C24H15F6O8BiS8 (P-1, triclinic) / HSE06+D3 / mean atomic volume: 12 Å^3/atom
Cd2 Mg3 Pt2 (R-3m, rhombohedral) / optB88-vdW / electronic density of states near the Fermi level (within about 0.2 eV): 0.358 states/eV per atom
ordered MoTe1.25S0.75 (Cm, monoclinic) / rVV10 / heat of formation: -0.5 eV atom⁻¹
Mn3Sn2 (Pnma), -1.5% biaxial strain in the (001) plane / mTASK / magnetization M: 2.1 μ_B/atom
HfMnRhGe (F-43m) / MS2 / calculated VBM–CBM gap: 0.5 eV
Mo1 Ni1 Ta6 W4 (Imm2, orthorhombic) / MACE-MPA-0 (machine-learned potential) / Hill-averaged shear modulus GH: 93.60 GPa / VRH Young's modulus: 251.8 GPa / ν_VRH: 0.345 / aggregate compressional wave velocity VP: 4.916 km s⁻¹ / transverse elastic wave velocity in the polycrystal: 2.391 km s⁻¹ / ΘD (elastic): 312.9 K
CaB2F8 (P-3m1), +1.6% biaxial strain in the (0001) plane / rev-vdW-DF2 / length of lattice vector a: 5.729 angstrom / volumetric mass density: 2.588 g/cm3 / mean distance to the closest neighbouring atom: 1.488 angstrom / minimum distance from B to its nearest neighbors: 1.375 angstrom / maximum distance from B to its first-shell neighbors: 1.432 angstrom
Ag3 Au1 Ti3 (Cmcm, orthorhombic), Cmcm-ordered, unlike-pair fraction 56% / MACE-MPA-0 (machine-learned potential) / mean atomic volume: 17 Å^3/atom
C3 Sc1 Tl3 (P6_3/mmc, hexagonal) / PET-OMat-S (machine-learned potential) / elastic stiffness constant C44: 27.43 GPa / ν_VRH: 0.307 / aggregate compressional wave velocity VP: 3.741 km s⁻¹ / transverse elastic wave velocity in the polycrystal: 1.972 km s⁻¹ / ΘD (elastic): 253.2 K
CsCl-type NpSe / DFT-PBEsol / heat of formation: -0.7 eV atom⁻¹
Mo3 Nb4 V2 (P-3m1, trigonal), under biaxial strain of +1% in the (0001) plane / DFT-r2SCAN (remark: doubtful) / strain energy per atom: 2.130 meV atom⁻¹
C2 Ge1 Mn4 Sc2 Si1 (Amm2, orthorhombic), +6.75% shear, axes [100] and [001] / r2SCAN+rVV10 / electronic density of states near the Fermi level (within about 0.2 eV): 0.417 states/eV per atom / spin polarisation of the electronic states near the Fermi level: -12.11 % / max. atomic spin moment ms: 1.924 μ_B
F6 Sr1 W1 (Fm-3m, cubic), input structure in space group I4/m / DFT-r2SCAN / heat of formation: -3.1 eV atom⁻¹
C6H18SSi2 (C2/c), at 8 GPa / r2SCAN+rVV10 (remark: doubtful) / directionally averaged hole effective mass (harmonic mean): 2.606 m₀
Nb1 O2 (P-6m2, hexagonal) / r2SCAN+D3(BJ) / heat of formation: -2.5 eV atom⁻¹ [measured: Nb1 O2 (I41/a): formation enthalpy = -2.751 eV/atom (298 K)]
Au6 Co1 (R-3m, rhombohedral) / EAM (force field) / Hill-averaged shear modulus GH: 32.08 GPa / VRH Young's modulus: 90.59 GPa / elastic stiffness constant C11: 230.3 GPa / elastic stiffness constant C12: 151.8 GPa / elastic stiffness constant C13: 137.3 GPa / elastic stiffness constant C33: 227.2 GPa
F4 O2 Os1 (P6_1, hexagonal), under biaxial strain of +1.5% in the (0001) plane / r2SCAN+D3(BJ) / mean atomic volume: 14 Å^3/atom
Br6 K2 Li1 Sc1 (I4/m, tetragonal), under biaxial strain of -0.75% in the (001) plane / DFT-r2SCAN / calculated direct band gap: 3.600 eV
Ba1 Cd2 Cs2 S4 (C2/m, monoclinic) / DFT-HSE06 / mean atomic volume: 33 Å^3/atom
Ca1 Cu4 O4 Sr1 (I-4m2, tetragonal), +2.25% shear, axes [100] and [001] / DFT-HSE06 (remark: doubtful: the cells may differ in a second way, such as a distortion that only some of them made, so their differences needn't come from the stated change) / minimum distance from Ca to its nearest neighbors: 2.296 angstrom / maximum distance from Ca to its first-shell neighbors: 2.301 angstrom
Cd3Zn2Se2Te3 (R3m) / MACE-MPA-0+D3(BJ) (machine-learned potential) (remark: without LO-TO splitting) / highest-frequency Γ mode without LO–TO splitting: 210 cm^-1
Ti3TaCd2C2 (P3m1), on the lattice of Ti3TaIn2C2 / DFT-PBEsol / bulk modulus: 132 GPa
Al1 Ni2 Ti1 (Fm-3m, cubic), +1.6% biaxial (001) strain at constant perpendicular cell length / DFT-r2SCAN / mean distance to the closest neighbouring atom: 2.559 angstrom / minimum distance from Al to its nearest neighbors: 2.559 angstrom / maximum distance from Al to its first-shell neighbors: 2.559 angstrom
I1 K1 Ni1 O6 (P312, trigonal) / DFT-r2SCAN (remark: doubtful: two programs disagree under PBEsol) / electron effective mass m*: 3.82 m₀